Computed values

Q: What does ωB97M(2)//PBE0-D3(BJ) give for the gas-phase reaction Hf(nBu)Cl3 → HfHCl3 + C4H8 (C4H8: 1-butene) (remark: not checked against measurements)?
A: The enthalpy of reaction at 298 K is 134.6 kJ mol⁻¹.

Q: What does HSE06-D3(BJ)//r2SCAN+rVV10 give for the etch step (*Si)3Si(CH3) + HF(g) + H2O(g) → (*Si)2SiF(CH3) + *SiH + H2O(g) (HF breaking the Si-Si back bond, with H2O as the proton's relay) on silicon (111) with a full monolayer of CH3, one on each top-layer atom (A_cell = 1.15 nm²) (remark: not checked against measurements)?
A: The total binding energy of the two coadsorbed reactants relative to the free molecules and surface (negative if bound) is -0.63 eV, the relative energy of the separated products (separated reactants = 0) is 0.33 eV, the reaction energy from separated reactants to adsorbed products is 0.12 eV and the desorption energy of the gas-phase product is 0.21 eV.

Q: What does r2SCAN+rVV10 give for the reaction Zn(NMe2)* + Cl* + HNMe2(g) → Zn(NMe2)2* + HCl(g) at a top Zn atom (originally bonded to 4 Cl) on δ-ZnCl2 (100) slab (1.82 nm² slab cell) (remark: not checked against measurements)?
A: The ligand uptake energy (negative = exothermic) is 0.83 eV.

Q: What does optB88-vdW//r2SCAN+rVV10 give for bis(tert-butylimido)bis(dimethylamido)molybdenum adsorbed on amorphous TiO2 with 4.1 OH per nm² (1.46 nm² cell) (remark: not checked against measurements; one patch of a glass that a learned potential made)?
A: The adsorption energy of the intact molecule, negative when bound is -1.82 eV.